DFT results

formula  symmetry  case  theory  remark  result
Ru  P6<sub>3</sub>/mmc  Si_Ru at the (0001) I1 stacking fault  r2SCAN  not checked against measurements  E<sub>seg</sub> at the site nearest the fault plane, negative for binding -0.200 eV; segregation energy at the lowest-energy site near the fault (negative = bound) -0.204 eV
Cu  Fm-3m  P on Cu's site at the extrinsic stacking fault on (111)  r2SCAN  not checked against measurements  E<sub>seg</sub> at the site nearest the fault plane, negative for binding -0.132 eV